Calculated properties

| crystal | symmetry | system | functional | calculated lowest direct bandgap [eV] | measured |
|---|---|---|---|---|---|
| cubic BaO3Ti | Pm-3m, #221 | (110) in-plane biaxial strain of +1.5% | GW (G₀W₀@LDA) | 3.092 | unstrained BaO3Ti (Pm-3m): band gap = 3.41 eV (thermal gap from high-temperature equilibrium conductivity (above 600 C), conductivity minimum vs PO2) |